Calculated properties

r2SCAN meta-GGA gives SrSiO3 (Pna21) (at 600 K) a frequency below which heat is carried in 100 nm grains (50%) of 58 cm-1 and a frequency below which heat is carried in 100 nm grains (90%) of 505 cm-1.

r2SCAN meta-GGA predicts that Pr2Te4O11 (C2/c) (T/K = 300) has a frequency below which heat is carried (50%) of 38 cm-1 and a frequency below which heat is carried (90%) of 138 cm-1.